DFT results

Q: What does PBE0-D3(BJ)//ωB97X-D3(BJ) give for the process HfF2Cl2(g) + e⁻ → HfF2Cl(g) + Cl⁺(g) + 2e⁻ (remark: not checked against measurements)?
A: The thermochemical threshold energy at 0 K is 18.19 eV.

Task: estimate the PBE0-D3(BJ)//ωB97X-D3(BJ) result for the gas-phase ion-pair formation e⁻ + SiH3(hfac) → SiH3⁺ + hfac⁻ + e⁻ (hfac: hexafluoroacetylacetonato) (remark: not checked against measurements).
Answer: thermochemical threshold energy at 0 K 8.18 eV

Q: What does B2GP-PLYP-D3(BJ)//ωB97X-D3(BJ) give for the gas-phase dissociative electron attachment e⁻ + Ir(C5Me5)(cod) → Ir(cod) + C5Me5⁻ (cod: 1,5-cyclooctadiene) (remark: not checked against measurements)?
A: The thermochemical threshold energy at 0 K is 4.15 eV.

Q: What does CCSD(T)//ωB97X-D3(BJ) give for the gas-phase dissociative ionization e⁻ + BEt2 → BEt⁺ (rearranged) + C2H5 + 2 e⁻ (remark: not checked against measurements)?
A: The thermochemical threshold energy at 0 K is 11.60 eV.

Task: estimate the B2GP-PLYP-D3(BJ)//ωB97X-D3(BJ) result for the gas-phase dissociative ionization e⁻ + Fe(C4H6)(CO)2 → Fe(C4H6)(CO)⁺ + CO + 2 e⁻ (ligand: butadiene) (remark: not checked against measurements; a ground state's spin is unsure; spin-contaminated).
Answer: thermochemical threshold energy at 0 K 7.69 eV

Task: estimate the PBE0-D3(BJ)//ωB97X-D3(BJ) result for the gas-phase ion-pair formation e⁻ + IMe → C4H5N2⁻ (SMILES C[N+]1=[C-][N]C=C1) + CH3⁺ + e⁻ (parent molecule: 1,3-dimethylimidazol-2-ylidene) (remark: not checked against measurements).
Answer: thermochemical threshold energy at 0 K 11.54 eV

Q: What does PBE0-D3(BJ)//ωB97X-D3(BJ) give for the gas-phase dissociative electron attachment e⁻ + Ru(C6H6)(cod) → Ru(cod)⁻ + C6H6 (cod: 1,5-cyclooctadiene) (remark: not checked against measurements)?
A: The thermochemical threshold energy at 0 K is 2.25 eV.

Task: estimate the B2GP-PLYP-D3(BJ)//ωB97X-D3(BJ) result for the gas-phase dissociative electron attachment e⁻ + HiPr-fmd → (CH3)2CHNCHNH⁻ + iPr (parent molecule: N,N'-diisopropylformamidine) (remark: not checked against measurements).
Answer: thermochemical threshold energy at 0 K 1.48 eV

Task: estimate the r²SCAN-D4//ωB97X-D3(BJ) result for the process GaCl2(NSi2H6)(g) + e⁻ → GaCl(NSi2H6)(g) + Cl⁺(g) + 2e⁻ (remark: not checked against measurements).
Answer: thermochemical threshold energy at 0 K 17.24 eV

Task: estimate the CCSD(T)//ωB97X-D3(BJ) result for the process SiHClBr(g) + e⁻ → SiHBr(g) + Cl⁺(g) + 2e⁻ (remark: not checked against measurements).
Answer: thermochemical threshold energy at 0 K 16.16 eV

Task: estimate the B2GP-PLYP-D3(BJ)//ωB97X-D3(BJ) result for the gas-phase dissociative ionization e⁻ + GeF4(OH2) → GeF4⁺ + H2O + 2 e⁻ (remark: not checked against measurements).
Answer: thermochemical threshold energy at 0 K 15.19 eV

Q: What does PBE0-D3(BJ)//ωB97X-D3(BJ) give for the gas-phase dissociative electron attachment e⁻ + MgCp(SMe) → MgCp⁻ + SMe (remark: not checked against measurements)?
A: The thermochemical threshold energy at 0 K is 2.24 eV.

Task: estimate the r²SCAN-D4//ωB97X-D3(BJ) result for the Ru⁻ + O2CH channel in DEA to Ru(O2CH) in the gas phase (remark: not checked against measurements; an atom's spin-orbit lowering may be too small).
Answer: thermochemical threshold energy at 0 K 2.65 eV

Task: estimate the CCSD(T)//ωB97X-D3(BJ) result for the loss of O⁻ from TaO(NH2) on gas-phase electron attachment to leave neutral Ta(NH2) (remark: not checked against measurements).
Answer: thermochemical threshold energy at 0 K 6.74 eV

Task: estimate the PBE0-D3(BJ)//ωB97X-D3(BJ) result for the gas-phase ion-pair formation e⁻ + WF5(NHtBu) → WF5⁻ + NHtBu⁺ (rearranged) + e⁻ (remark: not checked against measurements).
Answer: thermochemical threshold energy at 0 K 5.93 eV

Q: What does PBE0-D3(BJ)//ωB97X-D3(BJ) give for dissociative electron attachment to gas-phase Co(SiH3)(CO)2 forming SiH3⁻ and Co(CO)2 (remark: not checked against measurements; the double hybrid and the other functionals disagree; a ground state's spin is unsure)?
A: The thermochemical threshold energy at 0 K is 0.61 eV.

Task: estimate the CCSD(T)//ωB97X-D3(BJ) result for the gas-phase ion-pair formation e⁻ + AlH2(iBu) → AlH2⁻ + iBu⁺ (rearranged) + e⁻ (remark: not checked against measurements).
Answer: thermochemical threshold energy at 0 K 8.80 eV

Q: What does r²SCAN-D4//ωB97X-D3(BJ) give for electron-impact ion-pair formation from gas-phase CFBrI2 giving CFI2⁺ and Br⁻ (remark: not checked against measurements)?
A: The thermochemical threshold energy at 0 K is 6.66 eV.

Q: What does CCSD(T)//ωB97X-D3(BJ) give for the gas-phase ion-pair formation e⁻ + SnH(NH2) → SnH⁺ + NH2⁻ + e⁻ (remark: not checked against measurements)?
A: The thermochemical threshold energy at 0 K is 9.78 eV.

Q: What does r²SCAN-D4//ωB97X-D3(BJ) give for the gas-phase dissociative electron attachment e⁻ + WOCl4(PMe3) → WCl4(PMe3) + O⁻ (remark: not checked against measurements)?
A: The thermochemical threshold energy at 0 K is 4.32 eV.

Task: estimate the CCSD(T)//ωB97X-D3(BJ) result for the gas-phase DI channel e⁻ + CH3Br → 2e⁻ + CH3⁺ + Br.
Answer: thermochemical threshold energy at 0 K 12.71 eV

Task: estimate the B2GP-PLYP-D3(BJ)//ωB97X-D3(BJ) result for the process SbClBr(g) + e⁻ → SbCl(g) + Br⁺(g) + 2e⁻ (remark: not checked against measurements).
Answer: thermochemical threshold energy at 0 K 14.35 eV

Task: estimate the PBE0-D3(BJ)//ωB97X-D3(BJ) result for the gas-phase dissociative electron attachment e⁻ + PMe2 → PMe + CH3⁻ (remark: not checked against measurements).
Answer: thermochemical threshold energy at 0 K 2.95 eV

Task: estimate the B2GP-PLYP-D3(BJ)//ωB97X-D3(BJ) result for the gas-phase dissociative ionization e⁻ + SeCl(NMe2) → SeCl⁺ + NMe2 + 2 e⁻ (remark: not checked against measurements).
Answer: thermochemical threshold energy at 0 K 11.63 eV